When a Ni dopant on a Si site in La4Si2Sb (I-42d, no. 122) (site fraction 1/8) is calculated with DFT-PBEsol, the mean density of states in a window of roughly ±0.4 eV centred on EF is 0.728 states/eV per atom.

We ran optB86b-vdW on MgBeSi2AsP3 (P1) and found that its electron effective mass m* is 0.40 m_0.

When neutral H at an interstitial site in PtNi3Zn4 (Pmmm, no. 47) (simulation box of 32 atoms) is calculated with TM, the mean density of states in a window of roughly ±0.4 eV centred on EF is 0.325 states/eV per atom.

We ran DFT-r2SCAN on V substituting for W in MoWO6 (P4mm) (1 in 4) and found that its cell length a is 5.265 Å, its lattice constant c is 4.042 Å, its mean distance between the dopant and its 5 nearest neighbours is 1.821 Å and its volumetric strain based on volume per atom is -0.446 %.

When the VPdAu(110) surface (I4mm, no. 107) (thickness t = 13.6 Å) is calculated with DFT-r2SCAN, the magnetic moment is 0.8 Bohr magnetons per atom.

When Sc2In3 (P4/m, no. 83) is calculated with DFT (LDA) (remark: doubtful: it includes the strain energy of another functional's geometry), the formation energy per atom is -0.5 eV/atom.

When a sheet of In3Ga3STe5 is calculated with DFT (LDA) (remark: doubtful), the VBM depth below vacuum is 5.4 eV.

When a neutral Zr-on-In antisite defect in Zr4InC2S (P-6m2, no. 187) (simulation box of 32 atoms) is calculated with DFT-HSE06, the mean density of states in a window of roughly ±0.4 eV centred on EF is 0.326 states/eV per atom.

When ZrCuGa (F-43m, no. 216) is calculated with DFT-PBEsol, the minimum optical phonon frequency ω_min at the Γ point (imaginary modes negative) is 196.2 cm-1.

When neutral H at an interstitial site in plutonium(IV) oxide (PuO2) (Fm-3m, no. 225) (simulation box of 24 atoms) is calculated with DFT-PBEsol (remark: doubtful), the mean density of states in a window of roughly ±0.4 eV centred on EF is 1.152 states/eV per atom and the spin polarisation of the electronic states near the Fermi level is 100 %.

We ran PET-OMAD-S (machine-learned potential) on Mg4IrPtIn2 (P-6m2, no. 187) (remark: without LO-TO splitting) and found that its highest phonon wavenumber at q = 0 (without LO–TO splitting) is 311 cm-1.

We ran DFT-PBEsol on Fe2Al (I41/amd) and found that its mean density of states in a window of roughly ±0.4 eV centred on EF is 0.856 states/eV per atom, its spin polarisation of the electronic states near the Fermi level is -45.93 % and its highest spin moment of any atom is 2.217 Bohr magnetons.